Formula; Symmetry; Case; Method; P Bader charge q (ground state) [e]; Change in P Bader charge relative to the perfect crystal [e]
zincblende indium monophosphide; F-43m; S_P–P_In pair, charge +1, atom: P with 3 P at 2.25 Å, part of the defect; r2SCAN meta-GGA; 0.10; 0.92